Simulation summary

We ran r²SCAN on monoclinic AlSr₂ (space group C2/m, #12) and found that its net magnetic moment is 0.00 μB/atom.
When PtAg4Au3 (space group C2/m) is calculated with r²SCAN, the field gradient Vzz (Pt) is -8.21 ×10²¹ V/m² and the field gradient's asymmetry (Pt) is 0.63.
We ran r²SCAN on the 193Ir Mössbauer spectrum of orthorhombic Zn₈Ir₂Rh (space group Immm, #71) and found that its quadrupole splitting (Ir) is 3.61 mm/s, its field gradient Vzz (Ir) is 20.4 ×10²¹ V/m² and its field gradient's asymmetry (Ir) is 0.99.
When conduction-band electrons in tetradymite Bi₂Te₂S is calculated with r²SCAN + SOC (remark: The undoped crystal's own electrons and holes change the coefficient by 10 μV/K or more up to 10¹⁸ per cm³ at 300 K, up to 10¹⁹ at 600 K and up to 10¹⁹ at 900 K, and the second set's often at heavier doping and lower temperature too. Those values hang on the gap, and on giving electrons and holes the same relaxation time. r2SCAN usually makes a gap too narrow. HSE06 gives these bands a gap of 0.18 eV), the Seebeck coefficient at 600 K (doping 1e+18 per cm³) is -87 μV/K.